Computed values

formula	symmetry	case	method	result
As8Se9	R-3m, no. 166	in the As8Te9 lattice	LAK	theoretical VBM–CBM gap 0.00 eV
Co7Ge6Hf4	Im-3m, no. 229	biaxial ε_∥ = +1.2%, (110) plane	PBEsol	density 10.98 g/cc; average distance from each atom to its closest neighbor 2.478 Å; shortest bond length from Co to its first coordination sphere 2.381 Å; maximum distance from Co to its first-shell neighbors 2.499 Å; perpendicular strain ε_⊥ along the (110) normal -0.719 %